Simulation summary

Crystal & Case & Functional & Remark & Log10 of the forward rate constant in s⁻¹ (200 °C) & Log10 of the forward rate constant in s⁻¹ (300 °C) & Log10 of the forward rate constant in s⁻¹ (400 °C) \\
\hline
Si$_3$H$_8$* → SiH$_3$SiH$_2$SiH$_2$* + H* on Co/Si-terminated CoSi(100) with 3.4 preadsorbed CO per nm² & 1.17 nm² cell & harmonic transition-state theory on RPBE//rev-vdW-DF2 & it may split as it lands & 13.0 & 13.1 & 13.1 \\